We ran PBE+D3(BJ) on SiGe3O8 (C2) (remark: doubtful: it includes the strain energy of another functional's geometry) and found that its GeO$_2$–SiO$_2$ mixing energy (P41212 endmembers as reference) is 6.301 meV/atom.